DFT results

DFT-r2SCAN run on Rh-Nb-Sn compound Rh2NbSn in I4/mmm finished: enthalpy of formation = -0.50 eV per atom
r2SCAN+rVV10, for the best-conducting or the mean polarisation run on BHfO in P-3m1 finished: threshold energy for interband transitions to give ε″ = 1 (most conductive or averaged polarisation) = 1.13 eV, lowest plasmon energy (best-conducting or mean polarization) = 1.06 eV
DFT-HSE06 run on sodium titanium nickel antimonide (NaTi2Ni3Sb3) in Imm2 finished: calculated band gap = 0.65 eV
Boltzmann equation in PET-OMat (on a structure that the potential relaxed and DFT didn't) run on barium nickel phosphide (BaNiP2) in Cmcm, temperature: 300 finished: thermal-conductivity-weighted median phonon mean free path at room temperature from the BTE with a machine-learning interatomic potential = 25.3 nm
DFT-r2SCAN run on Li-Cu-Be compound Li2Cu3Be in R-3m finished: enthalpy of formation = -0.03 eV per atom
DFT-r2SCAN run on potassium palladium hydride (K2PdH5) in I4/mmm finished: enthalpy of formation = -0.30 eV per atom
scattering in proportion to the density of states in r2SCAN with spin-orbit coupling run on thallium vanadium sulfide (Tl3VS4) in I-43m, temperature: 600, doping: 21 finished: S (n-type, 10²¹ cm⁻³, 600 K, 1/τ ∝ DOS) = -178 uV/K, thermopower at 600 K for hole doping of 10²¹ cm⁻³ in the DOS scattering model = 175 uV/K
DD-r2SCANH with spin-orbit coupling run on Ba2SrNbO5(OH) in P21 finished: calculated band gap = 6.22 eV
DFT-r2SCAN run on bismuth selenide (Bi2Se3) in Pnnm finished: enthalpy of formation = -0.43 eV per atom; vs lab value: Bi2Se3 (R-3m): formation enthalpy -139.95 kJ/mol, or -0.2901 eV/atom
DFT-r2SCAN run on Cs-K-Ag compound CsKAg in Cmcm finished: theoretical density = 2.44 g/cm^3, energy of cohesion = 1.34 eV per atom, DOS(E_F) = 0.746 per eV per atom
r2SCAN with independent particles and HSE06's gap, where absorption reaches 1 per μm run on lithium copper niobium sulfide (Li2CuNbS4) in P31 (remark: by direct transitions alone, 0.20 eV above the indirect gap) finished: photon energy at α = 1 × 10⁴ cm⁻¹ = 3.24 eV
PBEsol, for the best-conducting or the mean polarisation run on niobium gallium carbide (Nb2Ga7C) in R-3m, wavelength: 532, thickness: 10 finished: lowest plasmon energy (best-conducting or mean polarization) = 15.15 eV
DFT-HSE06 run on CuSi2P3 in Cmc21 finished: calculated band gap = 1.37 eV
DFT-r2SCAN run on thorium nickel hydride (ThNi2H2) in P6/mmm finished: magnetic moment = 0.00 μB per atom
DFT-HSE06 run on arsenopyrite-type RuSbTe in P21/c finished: calculated band gap = 1.51 eV; vs lab value: band gap 0.5 eV (thermal gap, from data above 500 K, resistivity vs temperature)
DFT-r2SCAN run on Mg-Rh-Pd compound Mg2RhPd in Fm-3m finished: room-temperature resistivity = 3.9 micro-ohm cm
DFT-r2SCAN run on Mn-Fe-Ir compound MnFeIr4 in P4/mmm finished: maximum atomic magnetic moment μ_max = 3.36 μB, J_s = 0.00 T, absolute spin polarisation at the Fermi level = 0.0 %, min(E_non-FM) − E_FM = -167 meV per magnetic atom
r2SCAN, for the best-conducting or the mean polarisation run on Sc-Pd-Pt compound Sc2PdPt in Amm2 (remark: above a zero of ε1 at 1.59 eV that is too damped to count) finished: lowest plasmon energy (best-conducting or mean polarization) = 11.48 eV
DFT-r2SCAN run on nickel iridium hydride (NiIrH6) in P-1 finished: maximum atomic magnetic moment μ_max = 0.36 μB, J_s = 0.02 T, absolute spin polarisation at the Fermi level = 3 %, min(E_non-FM) − E_FM = -339 meV per magnetic atom
r2SCAN+rVV10 run on BiClF4Tl2 in P4/mmm finished: volume = 19.7 Å3/atom
DFT-r2SCAN run on ZrGe in Cmcm finished: volume = 19.9 Å3/atom
DFT-r2SCAN run on lithium silver selenide (LiAgSe) in P4/nmm finished: magnetic moment = 0.00 μB per atom
r2SCAN+rVV10 run on AsTe3Tl3 in R3m finished: calculated band gap = 0.17 eV
DFT-HSE06 run on potassium gold oxide (KAuO2) in Cmcm finished: enthalpy of formation = -0.74 eV per atom